Computed values

crystal; space group; system; theory; m_e* [m_0]
cubic Rb₂SiF₆; Fm-3m; under uniaxial strain of +1% in the [001] direction; PBEsol; 0.53